Computed values

Crystal, Symmetry, Case, Functional, Remark, ΔE_sub [eV]
Mg2Zn2SSe3, P3m1, "N substituting for S, 1 in 4", PBEsol, -, 3.1
CdZn3O4, P3m1, "Ga substituting for Zn (site 2 of 3), 1 in 12", PW91, doubtful: it includes the strain energy of another functional's geometry, -0.6